Al3NbO7 in Pnma
functional: LDA
hole conductivity effective mass (directional harmonic mean): 3.334 m_0

monoclinic In8AsP3Sb4 in C2, monoclinic
functional: r²SCAN
hole conductivity effective mass (directional harmonic mean): 0.062 m_0

triclinic C12H4F4Cl2Se2 in P-1, triclinic, -1.5% uniaxial strain parallel to [010]
functional: rVV10
remark: doubtful
hole conductivity effective mass (directional harmonic mean): 1.090 m_0

monoclinic C22F14 (perfluoropentacene) in P21/c, monoclinic, -3% equibiaxial strain in (010)
functional: r2SCAN+rVV10
hole conductivity effective mass (directional harmonic mean): 2.342 m_0